Computed values

With rVV10, we obtain for monoclinic Ag3Ga2InS6 in C2/m, monoclinic (remark: doubtful: it includes the strain energy of another functional's geometry) a mixing enthalpy with respect to R-3m AgGaS2 and R-3m AgInS2 of 6.328 meV per atom.